First-principles data

When CuPSiZr (#129) (crystal structure from r2SCAN) is calculated with r²SCAN + Boltzmann transport with a constant mean free path (remark: this method missed its lab check; the bands' parts of the mean Hall coefficient nearly cancel, so unequal scattering could change even its sign; so anisotropic that a polycrystal's value can lie far from the mean), the apparent carrier concentration from the magnitude of the mean Hall coefficient at 295 K is 0.750 ×10²² cm⁻³ and the μ_Hall/ℓ (T = 295 K, MFP ℓ in nm) is 2.61 cm²/(V s). We ran HSE06 + Boltzmann transport with a constant mean free path on Pt2Si2Y (#139) (crystal structure from r2SCAN) (remark: the same calculation in r2SCAN missed its lab check) and found that its apparent carrier concentration from the magnitude of the mean Hall coefficient at 295 K is 5.83 ×10²² cm⁻³ and its μ_Hall/ℓ (T = 295 K, MFP ℓ in nm) is 0.949 cm²/(V s). We ran LAK + Boltzmann transport with a constant mean free path on Hf3Ni2Si3 (#63) (r2SCAN-relaxed structure, a < b < c) (remark: the same calculation in r2SCAN missed its lab check) and found that its apparent carrier concentration from the magnitude of the mean Hall coefficient at 295 K is 2.48 ×10²² cm⁻³ and its μ_Hall/ℓ (T = 295 K, MFP ℓ in nm) is 1.37 cm²/(V s). When A15 V3As (Pm-3n) (r2SCAN structure) is calculated with r²SCAN + Boltzmann transport with a constant mean free path (remark: this method missed its lab check), the apparent carrier concentration from the magnitude of the mean Hall coefficient at 295 K is 0.857 ×10²² cm⁻³ and the μ_Hall/ℓ (T = 295 K, MFP ℓ in nm) is 3.02 cm²/(V s). We ran HSE06 + Boltzmann transport with a constant mean free path on PdHg (P213) (r2SCAN structure) (remark: the same calculation in r2SCAN missed its lab check) and found that its apparent carrier concentration from the magnitude of the mean Hall coefficient at 295 K is 6.33 ×10²² cm⁻³ and its μ_Hall/ℓ (T = 295 K, MFP ℓ in nm) is 0.753 cm²/(V s). When La2Ni2In (P4/mbm) (r2SCAN structure) is calculated with LAK + Boltzmann transport with a constant mean free path (remark: the same calculation in r2SCAN missed its lab check; the mean Hall coefficient's sign depends on the scattering that is assumed), the apparent carrier concentration from the magnitude of the mean Hall coefficient at 295 K is 2.78 ×10²² cm⁻³ and the μ_Hall/ℓ (T = 295 K, MFP ℓ in nm) is 1.40 cm²/(V s). We ran HSE06 + Boltzmann transport with a constant mean free path on Ba2N (#166) (crystal structure from r2SCAN) (remark: the same calculation in r2SCAN missed its lab check; without dispersion, so weakly bound layers or chains may lie too far apart; so anisotropic that a polycrystal's value can lie far from the mean; numerically unsure, as it hardly conducts in one direction) and found that its apparent carrier concentration from the magnitude of the mean Hall coefficient at 295 K is 1.17 ×10²² cm⁻³. We ran LAK + Boltzmann transport with a constant mean free path on Au5K (#191) (crystal structure from r2SCAN) (remark: the same calculation in r2SCAN missed its lab check) and found that its apparent carrier concentration from the magnitude of the mean Hall coefficient at 295 K is 2.29 ×10²² cm⁻³ and its μ_Hall/ℓ (T = 295 K, MFP ℓ in nm) is 1.62 cm²/(V s). When AlLa3 (#221) (crystal structure from r2SCAN) is calculated with PBEsol + Boltzmann transport with a constant mean free path (remark: the same calculation in r2SCAN missed its lab check; the lattice has imaginary phonons at 295 K in one or more functionals), the apparent carrier concentration from the magnitude of the mean Hall coefficient at 295 K is 8.65 ×10²² cm⁻³ and the μ_Hall/ℓ (T = 295 K, MFP ℓ in nm) is 0.618 cm²/(V s). When D019 Mg3Sn (crystal structure from r2SCAN) is calculated with r²SCAN + spin-orbit coupling + Boltzmann transport with a constant mean free path (remark: the same calculation in r2SCAN missed its lab check), the apparent carrier concentration from the magnitude of the mean Hall coefficient at 295 K is 3.48 ×10²² cm⁻³ and the μ_Hall/ℓ (T = 295 K, MFP ℓ in nm) is 1.55 cm²/(V s). We ran HSE06 + Boltzmann transport with a constant mean free path on NaTl-type LiZn (crystal structure from r2SCAN) (remark: the same calculation in r2SCAN missed its lab check) and found that its apparent carrier concentration from the magnitude of the mean Hall coefficient at 295 K is 12.2 ×10²² cm⁻³ and its μ_Hall/ℓ (T = 295 K, MFP ℓ in nm) is 0.611 cm²/(V s). When Au2Ba (#191) (crystal structure from r2SCAN) is calculated with r²SCAN + Boltzmann transport with a constant mean free path (remark: this method missed its lab check), the apparent carrier concentration from the magnitude of the mean Hall coefficient at 295 K is 0.836 ×10²² cm⁻³ and the μ_Hall/ℓ (T = 295 K, MFP ℓ in nm) is 3.06 cm²/(V s). We ran LAK + Boltzmann transport with a constant mean free path on As2NiZr2 (#194) (crystal structure from r2SCAN) (remark: the same calculation in r2SCAN missed its lab check) and found that its apparent carrier concentration from the magnitude of the mean Hall coefficient at 295 K is 0.236 ×10²² cm⁻³ and its μ_Hall/ℓ (T = 295 K, MFP ℓ in nm) is 5.84 cm²/(V s). We ran PBEsol + Boltzmann transport with a constant mean free path on GaNiY (#62) (relaxed using the r2SCAN functional, b the shortest axis and c the longest) (remark: the same calculation in r2SCAN missed its lab check) and found that its apparent carrier concentration from the magnitude of the mean Hall coefficient at 295 K is 2.44 ×10²² cm⁻³ and its μ_Hall/ℓ (T = 295 K, MFP ℓ in nm) is 1.62 cm²/(V s). We ran r²SCAN + spin-orbit coupling + Boltzmann transport with a constant mean free path on Zr5Sn3Si (P63/mcm) (r2SCAN structure) (remark: the same calculation in r2SCAN missed its lab check; so anisotropic that a polycrystal's value can lie far from the mean) and found that its apparent carrier concentration from the magnitude of the mean Hall coefficient at 295 K is 3.79 ×10²² cm⁻³ and its μ_Hall/ℓ (T = 295 K, MFP ℓ in nm) is 0.693 cm²/(V s). When AuCa (#63) (DFT-r2SCAN optimised structure, a_0 < c_0 < b_0) is calculated with HSE06 + Boltzmann transport with a constant mean free path (remark: the same calculation in r2SCAN missed its lab check), the apparent carrier concentration from the magnitude of the mean Hall coefficient at 295 K is 19.6 ×10²² cm⁻³ and the μ_Hall/ℓ (T = 295 K, MFP ℓ in nm) is 0.225 cm²/(V s).